Calculated properties

When a Zn atom (bonded to 4 O at 1.92 to 2.02 Å) in a-In–Ga–Zn–O with cation ratio In:Ga:Zn = 5:1:6 (defect-free, quenched sample 2) is calculated with r2SCAN (remark: such values missed their lab check; a learned potential made the glass), the quadrupole coupling C_Q of ⁶⁷Zn is -15.3 MHz and the field-gradient asymmetry η is 0.89.
When the dissociation step H<sub>2</sub>(ad) → 2 H(ad) on tetragonal MoSi<sub>2</sub>(112) with Si termination and 9.7 × 10¹⁴ preadsorbed H atoms per cm² (1.24 nm² cell) is calculated with rev-vdW-DF2 (remark: the barrier may be too high, as the path starts above the reactants' lowest state; the surface itself rearranges; the layer rearranges into a higher form than its reference, and a lower one may exist; DFT didn't follow the whole path), the H-H distance in the transition state (breaking bond) is 0.78 Å, the magnitude of the transition state's imaginary frequency (rigid slab) is 569 cm-1, the net Bader charge on the adsorbate in the transition state is -0.03 e and the zero-point correction to the forward barrier is 0.04 eV.
When gaseous SbMe2 is calculated with ωB97M-V//PBE0-D3(BJ), the ground-state spin multiplicity is 2.
When the CH<sub>2</sub>CHC(O)CHCHCHC* + O* → CH<sub>2</sub>CHC(O)CHCCHC* + OH* step on the (111) surface of Rh is calculated with optB88-vdW//rev-vdW-DF2 (remark: not checked against measurements), the reaction energy (each species adsorbed separately) is 0.41 eV.